Calculated properties

Compound & Symmetry & Case & Functional & Remark & net spin moment [μB per atom] & experiment \\
\hline
Al3HgNi12 & P4/mmm & - & DFT-LDA & - & 0.13 & - \\
CoCu & P-3m1 & - & DFT (PBE) & - & 0.00 & - \\
MnFeO3 & R3c & - & r2SCAN meta-GGA & - & 1.60 & - \\
MnPd & P4/mmm & - & DFT (PBE) & - & 0.00 & - \\
CrMoN3Zr & P3m1 & - & HSE06 hybrid DFT & not the ground state & 0.00 & - \\
B4Fe2Mo & Immm & - & DFT (PBEsol) & - & 0.19 & - \\
MnNi6O8 & R-3m & (0001)-plane biaxial strain: +1% & DFT (PBE) & doubtful & 0.20 & - \\
Mn4Au3AgO12 & Im-3 & - & r2SCAN meta-GGA & - & 0.70 & - \\
Co3Cu3NbRu & P-4m2 & - & DFT (PBE) & - & 0.47 & - \\
FeTaO4 & C2/m & - & r2SCAN meta-GGA & - & 0.83 & - \\
kagome iron germanide & - & ferromagnetic order & r2SCAN meta-GGA & - & 1.06 & FeGe (B20, P213): saturation moment per atom 0.5 μB (bulk, field-saturated helimagnet) \\
T-phase bismuth ferrite & - & (001)-plane biaxial strain: +1.6% & PBE+U & - & 0.00 & BiFeO3 (perovskite): saturation moment per atom 0.01 μB (in a saturating field, 5 K, weak ferromagnetism of canted antiferromagnet, epitaxial film, SQUID magnetometry) \\
LaTiAl2O6 & P4/nbm & - & DFT (PBEsol) & - & 0.10 & - \\
BiMnSn & Fmmm & - & DFT (PBEsol) & - & 1.01 & - \\
BiFe2P & P-6m2 & - & DFT (PBE) & doubtful & 0.54 & - \\
Al3Co4Si & R3 & (0001)-plane biaxial strain: -0.8% & r2SCAN meta-GGA & - & 0.32 & - \\
hexagonal H3O3Pr & - & - & LAK & - & 0.29 & - \\
V2S3Te & Imm2 & on the lattice of Mo2S3Te & PBE+D3(BJ) & - & 0.25 & - \\
AlO4Ru2 & Fd-3m & - & DFT (PBE) & - & 0.14 & - \\
MnW & Cmmm & [100]–[001] shear strain: +1.12% & DFT (PBE) & - & 0.66 & - \\
AlCr2O6V & R3 & (0001)-plane biaxial strain: -2% & r2SCAN+rVV10 & not the ground state & 0.80 & - \\
Ba2O6RuTa & P4/mmm & - & DFT (PBEsol) & - & 0.10 & - \\
Ca2MnO6Ti & P4/mmm & - & r2SCAN+rVV10 & not the ground state & 0.30 & - \\
LaVSe4 & P-6m2 & - & r2SCAN+rVV10 & - & 0.34 & - \\
ordered Ba0.5Sr0.5RuO3 & P4/mmm & - & optB86b-vdW & - & 0.36 & - \\
Fe2Mo & P63/mmc & (10-10)-plane biaxial strain: +2% & DFT (PBEsol) & doubtful & 0.41 & - \\
Co4MnNi3 & P-4m2 & under biaxial strain of +1.6% in the (100) plane, other dimensions fixed & DFT (PBEsol) & - & 1.40 & - \\
CoFe3Ni4Pt4 & Pmm2 & - & TPSS & - & 1.27 & - \\
MnO3Sb & C2/m & - & PBE+U & - & 0.80 & - \\
CeZn5 & P6/mmm & under biaxial strain of +2.4% in the (11-20) plane, other dimensions fixed & DFT (PBE) & doubtful: the pseudopotential, basis or grid may have caused an error & 0.18 & - \\
Fe3Mo3Si6Zr & Cmm2 & - & AM05 & not the ground state & 0.48 & - \\
Fe6Ge3LuSi3 & P-6m2 & +1.6% strain applied along the [0001] axis & DFT (PBEsol) & - & 0.57 & - \\